The reaction N-H* + WCl5 → N-WCl4* + HCl at a full inhibitor layer of acetic acid (bound by AcOH + NH2* → C2H3O2* + NH3; 4.3 per nm²), less one molecule per cell, on amorphous Si3N4 with 4.3 NH2 and 4.3 NH per nm² (1.16 nm² cell) was studied in r²SCAN+rVV10 (remark: an unconfirmed saddle; one patch of a glass that a learned potential made; the slab has a lower form), where its reacting W–N bond distance at the saddle point equals 1.97 Å, its reacting N–H bond distance at the saddle point equals 1.50 Å, its reacting W–Cl bond distance at the saddle point equals 2.67 Å and its reacting H–Cl bond distance at the saddle point equals 1.44 Å. The reaction [C6H6N]* + W(CO)6 → [C6H6N]W(CO)5* + CO at a full inhibitor layer of aniline (bound by aniline + OH* → C6H6N* + H2O; 4.5 per nm²), less one molecule per cell, on amorphous Al2O3 film surface with an areal OH density of 7.2/nm² (1.11 nm² cell) was studied in r²SCAN+rVV10 (remark: one patch of a glass that a learned potential made; the slab has a lower form), where its reacting W–N bond distance at the saddle point equals 2.86 Å and its reacting W–C bond distance at the saddle point equals 2.74 Å.